Task: estimate the r2SCAN with spin–orbit coupling result for C12N2F10 (C2/c).
Answer: spin splitting of the valence band 0.00 meV, linear spin-splitting coefficient for holes 0.00 eV Å, spin splitting of the conduction band 0.00 meV and conduction band spin splitting parameter αc 0.00 eV Å

Q: What does r2SCAN with spin–orbit coupling give for the thallium indium tin chloride TlInSnCl6 (P312)?
A: The spin splitting of the valence band is 0.00 meV and the spin splitting of the conduction band is 190 meV.

Task: estimate the r2SCAN with spin–orbit coupling result for Sr4BiO13P3 (P21/m).
Answer: spin splitting of the valence band 0.00 meV, linear spin-splitting coefficient for holes 0.00 eV Å, spin splitting of the conduction band 0.00 meV and conduction band spin splitting parameter αc 0.00 eV Å

Task: estimate the r2SCAN with spin–orbit coupling result for C3H10N2O5 (Pna21).
Answer: spin splitting of the valence band 0.00 meV and spin splitting of the conduction band 0.00 meV

Q: What does r2SCAN with spin–orbit coupling give for the lutetium yttrium sulfide LuYS3 (Cmcm)?
A: The spin splitting of the valence band is 0.00 meV, the linear spin-splitting coefficient for holes is 0.00 eV Å, the spin splitting of the conduction band is 0.00 meV and the conduction band spin splitting parameter αc is 0.00 eV Å.

Task: estimate the r2SCAN with spin–orbit coupling result for C14H18F2N6O6 (P-1).
Answer: spin splitting of the valence band 0.00 meV, linear spin-splitting coefficient for holes 0.00 eV Å, spin splitting of the conduction band 0.00 meV and conduction band spin splitting parameter αc 0.00 eV Å

Task: estimate the r2SCAN with spin–orbit coupling result for defect stannite zinc thiogallate.
Answer: spin splitting of the valence band 0.00 meV and spin splitting of the conduction band 0.00 meV

Q: What does r2SCAN with spin–orbit coupling give for the silver gold fluoride AgAuF6 (R-3)?
A: The spin splitting of the valence band is 0.00 meV, the linear spin-splitting coefficient for holes is 0.00 eV Å, the spin splitting of the conduction band is 0.00 meV and the conduction band spin splitting parameter αc is 0.00 eV Å.